Within DFT (r2SCAN), Cu15Sb4BTe20 (I-4, #82) (remark: −0.85 eV and −0.66 eV on other faces) is found to have an adsorption energy of NH3 calculated with the r²SCAN functional of -1.22 eV. Rb3Li2ZnAsTe2 (Pmmn, #59) was studied in HSE06+D3, where its average volume per atom equals 28 Å³/atom.